DFT results

a-SiC:H (42 at.% H, Si40C44H60), reaction Si-H + H2 → Si-H + H2 of one molecule with one Si-H bond, attack at Si bearing 1 H and 3 C, leaving H attached to 1 Si, at one 1.5 Å bond selected for a low-energy product by r2SCAN+rVV10 (remark: the glass is a bond-switching model; an exchange, so it measures only a rearrangement of the glass) => vibrational zero-point term in the reaction energy (starting from the free molecule and the gas-free glass, ending with the by-product as free gas) 0.00 eV
Si(100)-(2×1) slab fully H-capped at the dimers, one H per dimer atom, etch step F2(g) → F (on a further Si and a further Si) + F (on the site's own Si), with the surface's Si-Si parted (the first reaction of F2 near the Si-Si back bond of (*Si)2SiF2; once the site has reacted with 1 HF), 1.18 nm^2 surface supercell by r2SCAN+rVV10 => zero-point vibrational energy correction to the reaction energy, separated reactants to product 0.05 eV